First-principles data

Formula, System, Functional, Remark, Lower limit of log10 of the uptake rate on bare Si over that on Si2N2O (400 °C), Lower limit of log10 of the uptake rate on bare Si over that on Si2N2O (500 °C), Lower limit of log10 of the uptake rate on bare Si over that on Si2N2O (600 °C), Upper limit of log10 of the uptake rate on bare Si over that on Si2N2O (400 °C), Upper limit of log10 of the uptake rate on bare Si over that on Si2N2O (500 °C), Upper limit of log10 of the uptake rate on bare Si over that on Si2N2O (600 °C)
"bare Si(100), with buckled dimers (p(2×2)) versus amorphous Si2N2O with 1.7 NH2, 3.4 OH and 3.4 NH per nm²", "initial uptake of B2H6 with no inhibitor, 10 Pa precursor partial pressure", transition-state theory on rev-vdW-DF2//r2SCAN+rVV10 (no better than guessing on published processes), "this method missed its lab check on sticking probabilities; first steps on ideal surfaces, not a film's selectivity; one patch of a glass that a learned potential made; the limits are for a further step that takes 1 s or no time; the slab has a lower form; this approach missed its lab check on selectivity; uptake on Si2N2O may be too low; uptake on bare Si may be too low", 2.4, 0.5, -1.0, 5.7, 4.9, 4.3